Computed values

At the HISS level, the Mg(Hf)–V(O) complex in monoclinic HfO2 (P2_1/c) (on the O site with 3 Hf neighbours at a mean 2.08 Å, net spin 0 μB at charge 0 and 1 μB at charge -1, in a metastable form at charge 0) shows a configuration-coordinate difference ΔQ between the q = 0 and q = -1 equilibrium geometries of 3.33 amu^½ Å and a largest atom displacement on changing charge state, 0/-1 of 0.16 angstrom. According to DD-r²SCAN, C(Al) in AlN (net spin 1 μB at charge -2 and 0 μB at charge -3, in a metastable form at charge -3) (remark: it has rearranged away from the named sites; one charge is never the lowest (negative U)) has a configuration-coordinate difference ΔQ between the q = -2 and q = -3 equilibrium geometries of 6.62 amu^½ Å and a largest atom displacement on changing charge state, -2/-3 of 1.37 angstrom. According to DFT-HSE06, the P(C)–V(C) complex in 4H-SiC (on the quasi-cubic site of C and the quasi-cubic site of C, net spin 0 μB at charge +3 and 1 μB at charge +2) (remark: the pair isn't bound at some charges) has a configuration-coordinate difference ΔQ between the q = +3 and q = +2 equilibrium geometries of 1.71 amu^½ Å and a largest atom displacement on changing charge state, +3/+2 of 0.21 angstrom. At the DFT-r2SCAN level, H(i) in cuprite Cu2O (net spin 1 μB at charge 0 and 0 μB at charge -1, in a metastable form at charge 0) shows a configuration-coordinate difference ΔQ between the q = 0 and q = -1 equilibrium geometries of 7.43 amu^½ Å and a largest atom displacement on changing charge state, 0/-1 of 0.91 angstrom. At the DFT-HSE06 level, an O vacancy near the interface of HfO2 on GaAs(110) (0.0 Å into the GaAs from interface 1, the upper (110) face of GaAs against HfO2, at a site bonded to 1 Ga + 1 Hf) (remark: one site in one model; one charge is only metastable; this method missed its lab check; includes rebonding) shows a configuration-coordinate difference ΔQ between the +2 and 0 charge states of 12.0 amu^½ Å. At the DD-r²SCAN level, H(i) in AlAs (net spin 0 μB at charge +1 and 1 μB at charge 0) (remark: one charge is never the lowest (negative U)) shows a configuration-coordinate difference ΔQ between the q = +1 and q = 0 equilibrium geometries of 5.05 amu^½ Å and a largest atom displacement on changing charge state, +1/0 of 1.72 angstrom. At the DD-r²SCAN level, Hf on In's site next to interstitial O in InGaZnO4 (P2/m) (with its cations ordered, on the In site with 6 O neighbours at a mean 2.19 Å, net spin 0 μB at charge +1 and 1 μB at charge 0, in a metastable form at charge +1) (remark: one charge is never the lowest (negative U)) shows a configuration-coordinate difference ΔQ between the q = +1 and q = 0 equilibrium geometries of 4.20 amu^½ Å and a largest atom displacement on changing charge state, +1/0 of 0.32 angstrom. According to HISS, the Mn(Ga)–V(N) complex in GaN (net spin 3 μB at charge +2 and 4 μB at charge +1) has a configuration-coordinate difference ΔQ between the q = +2 and q = +1 equilibrium geometries of 1.89 amu^½ Å and a largest atom displacement on changing charge state, +2/+1 of 0.16 angstrom. At the DD-r²SCAN level, C(S) in molybdenite (MoS2) (P6_3/mmc) (net spin 0 μB at charge 0 and 1 μB at charge -1) shows a configuration-coordinate difference ΔQ between the q = 0 and q = -1 equilibrium geometries of 0.89 amu^½ Å and a largest atom displacement on changing charge state, 0/-1 of 0.14 angstrom. According to HISS, the S(Ge)–V(Ge) complex in Ge (net spin 1 μB at charge -1 and 0 μB at charge -2) has a configuration-coordinate difference ΔQ between the q = -1 and q = -2 equilibrium geometries of 2.74 amu^½ Å and a largest atom displacement on changing charge state, -1/-2 of 0.18 angstrom. At the DFT-HSE06 level, N on O's site near the interface of SiO2 on the polar faces of Al0.25Ga0.75N (1.2 Å into the amorphous SiO2 from interface 2, the N face, (000-1), of Al0.25Ga0.75N against SiO2, at a site bonded to 2 Si) (remark: one site in one model; a metastable level; includes a wider rearrangement of the stack; not converged with the cell's size; this method missed its lab check; includes rebonding) shows a configuration-coordinate difference ΔQ between the +1 and 0 charge states of 11.5 amu^½ Å. At the DFT-r2SCAN level, Ag(Si) in low quartz (SiO2) (net spin 1 μB at charge -2 and 0 μB at charge -3, in a metastable form at charge -3) (remark: an unsure charge correction) shows a configuration-coordinate difference ΔQ between the q = -2 and q = -3 equilibrium geometries of 7.53 amu^½ Å and a largest atom displacement on changing charge state, -2/-3 of 0.69 angstrom. According to DD-r²SCAN, S on O's site in HfZrO4 (Pc) (on the O site with 2 Hf + 1 Zr neighbours at a mean 2.11 Å, net spin 0 μB at charge +4 and 1 μB at charge +3, in a metastable form at charge +4) (remark: it has rearranged away from the named sites; one charge is never the lowest (negative U)) has a configuration-coordinate difference ΔQ between the q = +4 and q = +3 equilibrium geometries of 3.68 amu^½ Å and a largest atom displacement on changing charge state, +4/+3 of 0.27 angstrom. At the DFT-HSE06 level, Fe(Mg) in MgO (net spin 5 μB at charge +1 and 4 μB at charge 0) shows a configuration-coordinate difference ΔQ between the q = +1 and q = 0 equilibrium geometries of 1.11 amu^½ Å and a largest atom displacement on changing charge state, +1/0 of 0.11 angstrom. At the DFT-HSE06 level, Sc on Ti's site in anatase TiO2 (I41/amd) (net spin 1 μB at charge 0 and 0 μB at charge -1) (remark: the same atoms are lower as another defect) shows a configuration-coordinate difference ΔQ between the q = 0 and q = -1 equilibrium geometries of 2.55 amu^½ Å and a largest atom displacement on changing charge state, 0/-1 of 0.21 angstrom. At the DFT-r2SCAN level, the Ga(Si)–In(Si) complex in Si (net spin 0 μB at charge 0 and 1 μB at charge -1) shows a configuration-coordinate difference ΔQ between the q = 0 and q = -1 equilibrium geometries of 1.87 amu^½ Å and a largest atom displacement on changing charge state, 0/-1 of 0.12 angstrom. According to DFT-r2SCAN, a vacancy of Al in θ-Al2O3 (C2/m) (on the Al site with 4 O neighbours at a mean 1.77 Å, net spin 2 μB at charge -1 and 1 μB at charge -2, in a metastable form at charge -1) has a configuration-coordinate difference ΔQ between the q = -1 and q = -2 equilibrium geometries of 1.13 amu^½ Å and a largest atom displacement on changing charge state, -1/-2 of 0.09 angstrom. According to HISS, Co(Sn) in rutile SnO2 (net spin 1 μB at charge 0 and 2 μB at charge -1, in a metastable form at charge -1) (remark: a lower electronic state was found) has a configuration-coordinate difference ΔQ between the q = 0 and q = -1 equilibrium geometries of 1.61 amu^½ Å and a largest atom displacement on changing charge state, 0/-1 of 0.15 angstrom. According to DFT-HSE06, Si(Y) in cubic Y2O3 (on the Y site with 6 O neighbours at a mean 2.28 Å, net spin 0 μB at charge -1 and 1 μB at charge -2, in a metastable form at charge -1) (remark: it has rearranged away from the named sites) has a configuration-coordinate difference ΔQ between the q = -1 and q = -2 equilibrium geometries of 2.47 amu^½ Å and a largest atom displacement on changing charge state, -1/-2 of 0.15 angstrom. At the HISS level, P(Se) in ZnSe (net spin 0 μB at charge +1 and 1 μB at charge 0) shows a configuration-coordinate difference ΔQ between the q = +1 and q = 0 equilibrium geometries of 12.89 amu^½ Å and a largest atom displacement on changing charge state, +1/0 of 0.83 angstrom. According to HISS, Tc(Zr) in monoclinic ZrO2 (net spin 2 μB at charge -3 and 1 μB at charge -4, in a metastable form at charge -3) (remark: one charge is never the lowest (negative U)) has a configuration-coordinate difference ΔQ between the q = -3 and q = -4 equilibrium geometries of 7.95 amu^½ Å and a largest atom displacement on changing charge state, -3/-4 of 0.94 angstrom. According to DFT-HSE06, Zn-on-Al substitutional defect near the amorphous Al2O3/amorphous InGaZnO4 heterointerface (0.9 Å into the amorphous Al2O3 from interface 1, at a site bonded to 4 O) (remark: one site in one model; includes a wider rearrangement of the stack; involves a charge at which the stack's own anions bond to each other; not converged with the cell's size; this method missed its lab check; includes rebonding) has a configuration-coordinate difference ΔQ between the +1 and -1 charge states of 18.2 amu^½ Å. At the DFT-r2SCAN level, O on N's site next to a vacancy of N in β-Si3N4 (P63/m) (on the N site with 3 Si neighbours at a mean 1.73 Å and the N site with 3 Si neighbours at a mean 1.74 Å, net spin 1 μB at charge -1 and 0 μB at charge -2) shows a configuration-coordinate difference ΔQ between the q = -1 and q = -2 equilibrium geometries of 2.40 amu^½ Å and a largest atom displacement on changing charge state, -1/-2 of 0.41 angstrom. According to DFT-HSE06, the C(O)–V(O) complex in beta-Ga2O3 (on the O site with 4 Ga neighbours at a mean 2.01 Å and the O site with 3 Ga neighbours at a mean 1.87 Å, net spin 0 μB at charge +2 and 1 μB at charge +1, in a metastable form at charge +1) (remark: one charge is never the lowest (negative U)) has a configuration-coordinate difference ΔQ between the q = +2 and q = +1 equilibrium geometries of 9.45 amu^½ Å and a largest atom displacement on changing charge state, +2/+1 of 1.07 angstrom.